Calculated properties

Task: estimate the HSE06 on r2SCAN geometries result for an O atom (bonded to 1 In, 2 Ga and 1 Zn at 1.86 to 2.29 Å) in amorphous InGaZnO$_{4}$ with a low mass density of 5.53 g cm⁻³ (defect-free, quenched sample 4) (remark: such values missed their lab check; a learned potential made the glass).
Answer: quadrupole coupling C_Q of ¹⁷O -1.76 MHz